First-principles data

formula; space group; system; functional; remark; result
K2PdCl4; P4/mmm; -; PBE0@PBE; -; theoretical gap between filled and empty levels 3.754 eV
cubic antiperovskite Ba3NAs; -; -; MS2; -; theoretical gap between filled and empty levels 0.000 eV
Sb4Se3Te3; P-1; point defect P_Se (6-fold site), sublattice concentration 1/9; PBE+D3(BJ); -; theoretical gap between filled and empty levels 0.000 eV
WMo3S7Se; P3m1; Re substituting for Mo (site 3 of 3), 16.7% Re; GGA-PBE; -; theoretical gap between filled and empty levels 0.000 eV
In2Ga2S2TeSe; P31m; -; PBE+D3(BJ); -; theoretical gap between filled and empty levels 0.017 eV
wurtzite cadmium selenide; -; point defect Sb_Se, dopant: Sb, 25%; rSCAN; -; theoretical gap between filled and empty levels 0.000 eV
zinc-blende gallium arsenide; -; point defect Al_Ga, sublattice concentration 1/16; LDA; -; theoretical gap between filled and empty levels 0.000 eV
Sn2Ge5Si5; P3m1; -; GGA-PBE; -; theoretical gap between filled and empty levels 0.000 eV
GaAlAsSb; R3m; neutral point defect Va_Ga, 28-atom supercell, +0.8% in-plane biaxial strain, (0001)-oriented in the ordered crystal's frame; PBE+D4; -; theoretical gap between filled and empty levels 0.000 eV
CuPt-ordered InGaAs2; -; neutral point defect Va_In, calculated in a cell of 28 atoms; GGA-PBE; -; theoretical gap between filled and empty levels 0.000 eV
W2Mo2S5Se3; -; I substituting for Se (site 2 of 3) in a sheet, 16.7% I; HSEsol; -; "theoretical gap between filled and empty levels 1.119 eV; net spin moment of the cell 1 μB; largest spin moment on one atom 0.779 μB"
HfZr2Se6; P-1; point defect Ta_Hf, sublattice concentration 1/4; rev-vdW-DF2; -; theoretical gap between filled and empty levels 0.000 eV
MgVCrO4; Imma; neutral Mg vacancy, 28-atom cell; optB88-vdW; -; theoretical gap between filled and empty levels 0.000 eV
Al2TaVO8; Cm; neutral point defect Va_O (site 7 of 8), calculated in a cell of 36 atoms; HSE06+D3(BJ)-ATM; -; "theoretical gap between filled and empty levels 1.223 eV; net spin moment of the cell 2 μB; largest spin moment on one atom 0.755 μB"
GaAl4N5; Imm2; point defect C_N (next to 2 Al and 2 Ga), dopant: C, 20%; PBE0; -; theoretical gap between filled and empty levels 0.000 eV
CdHgSe2; P-4m2; -; AM05; -; theoretical gap between filled and empty levels 0.000 eV
SnMoS4; P-6m2; Cl substituting for S (next to 3 Sn), 25% Cl; r²SCAN; -; theoretical gap between filled and empty levels 0.000 eV
V2MoO8; -; Sn substituting for V (site 2 of 2) in a sheet, 1 in 6; HSE; -; "theoretical gap between filled and empty levels 2.798 eV; net spin moment of the cell 1 μB; largest spin moment on one atom 0.777 μB"
MoSeTe; P-6m2; Bi substituting for Mo (next to 6 Te), 1 in 8; GGA-PBE; -; theoretical gap between filled and empty levels 0.000 eV
Sn7Si; P-43m; neutral Sn vacancy (next to 1 Si and 3 Sn), 32-atom cell; GGA-PBE; -; theoretical gap between filled and empty levels 0.000 eV
In2Ga2STe3; P3m1; Mg substituting for In (next to 1 In and 3 S), 25% Mg; PBEsol+D3; -; theoretical gap between filled and empty levels 0.000 eV
HfZrSnSe6; P3m1; point defect Ta_Zr, sublattice concentration 1/4; PBE+D3(BJ); -; theoretical gap between filled and empty levels 0.000 eV
B20 cobalt monogermanide; P213; neutral point defect Va_Ge, calculated in a cell of 32 atoms; LDA; doubtful: the moment doesn't fit the electron count, so bands are partly filled on this k-mesh; theoretical gap between filled and empty levels 0.000 eV
Sb4SeTe5; P1; neutral Sb vacancy (site 3 of 4), 30-atom cell; PBE+D3(BJ); -; theoretical gap between filled and empty levels 0.000 eV